According to r²SCAN, a neutral In vacancy (site 5 of 5) in In8N3As5 (Pmm2) (32-atom cell) has a maximum atomic displacement in the host lattice of 0.750 Å.
According to r²SCAN, a neutral B interstitial in Sc2TiNi9 (P4/mmm) (48-atom cell) has a maximum atomic displacement in the host lattice of 0.137 Å.
According to r²SCAN+rVV10, neutral Hᵢ in CdSn₇O₈ (Pmm2, #25) (32-atom supercell) has a maximum atomic displacement in the host lattice of 0.095 Å.
According to r²SCAN, neutral Cᵢ in Pt₆AuIn (P4/mmm, #123) (32-atom supercell) has a maximum atomic displacement in the host lattice of 0.116 Å.
According to r²SCAN, neutral Gaᵢ in ZrGaSe (P4/nmm, #129) (24-atom supercell) has a maximum atomic displacement in the host lattice of 0.256 Å.
According to r²SCAN, a neutral N interstitial in TiTa2Nb3C3 (R3) (36-atom cell) has a maximum atomic displacement in the host lattice of 0.153 Å.
According to r²SCAN, a neutral La interstitial in Ba2La2ZnW2O12 (R-3) (38-atom cell) has a maximum atomic displacement in the host lattice of 0.633 Å.
According to r²SCAN, neutral Tlᵢ in Fr₂ScTlBr₆ (Fm-3m, #225) (30-atom supercell) has a maximum atomic displacement in the host lattice of 0.827 Å.
According to r²SCAN, a neutral H interstitial in ScVCr2O6 (R3) (40-atom cell) has a maximum atomic displacement in the host lattice of 0.171 Å.
According to HSE06, neutral Cuᵢ in LaAuO₃ (P2₁/m, #11) (30-atom supercell) has a maximum atomic displacement in the host lattice of 0.466 Å.
According to r²SCAN, neutral Oᵢ in Mg₂Pt₆B (P4/mmm, #123) (36-atom supercell) has a maximum atomic displacement in the host lattice of 0.421 Å.
At the r²SCAN level, neutral Fᵢ in In₃Al₂N₃As₂ (Cm, #8) (30-atom supercell) shows a maximum atomic displacement in the host lattice of 0.265 Å.